With r2SCAN, we obtain for the (100) surface plane of Au-Cu compound Au3Cu (Pmmn) (11.6 Å film) a surface energy γ of 0.93 J/m2.
With SevenNet-0 (machine-learned potential), we obtain for the (010) surface plane of Ti-W-Al compound Ti6WAl5 (Cmmm) (12.3 Å film) a surface energy γ of 1.72 J/m2.